{"compound": "SrPd7Bi2P2", "space_group": "#12", "method": "r2SCAN", "permittivity at 633 nm (ε1)": -0.28, "permittivity at 633 nm (ε2)": 16}
{"compound": "Ba2Sr2Sn15", "space_group": "#166", "method": "r2SCAN", "permittivity at 633 nm (ε1)": -10, "permittivity at 633 nm (ε2)": 29}
{"compound": "TiCoGa5", "space_group": "P4/mmm", "method": "r2SCAN", "permittivity at 633 nm (ε1)": 6.2, "permittivity at 633 nm (ε2)": 20}
{"compound": "Mg2TiIr2", "space_group": "Cmmm", "method": "r2SCAN", "permittivity at 633 nm (ε1)": 8.6, "permittivity at 633 nm (ε2)": 28}
{"compound": "Sr4IrAu", "space_group": "#123", "method": "r2SCAN", "permittivity at 633 nm (ε1)": -8.6, "permittivity at 633 nm (ε2)": 14}
{"compound": "Ta4GaGe", "space_group": "#124", "method": "r2SCAN", "permittivity at 633 nm (ε1)": 7.1, "permittivity at 633 nm (ε2)": 22}
{"compound": "Ca3Pt8Sb", "space_group": "#160", "method": "r2SCAN", "permittivity at 633 nm (ε1)": -0.26, "permittivity at 633 nm (ε2)": 21}
{"compound": "SrZn2Sn2", "space_group": "I4/mmm", "method": "r2SCAN", "permittivity at 633 nm (ε1)": -2.1, "permittivity at 633 nm (ε2)": 20}
{"compound": "La2Au3Ga", "space_group": "Imm2", "method": "r2SCAN", "permittivity at 633 nm (ε1)": -2.4, "permittivity at 633 nm (ε2)": 12}
{"compound": "Ba3Tl4Sb4", "space_group": "#71", "method": "r2SCAN+rVV10", "permittivity at 633 nm (ε1)": 8.0, "permittivity at 633 nm (ε2)": 23}
{"compound": "ε-Fe2N", "space_group": "P-31m", "method": "r2SCAN", "permittivity at 633 nm (ε1)": 1.5, "permittivity at 633 nm (ε2)": 18}
{"compound": "MnFe2Co", "space_group": "#139", "method": "r2SCAN", "permittivity at 633 nm (ε1)": 5.2, "permittivity at 633 nm (ε2)": 31}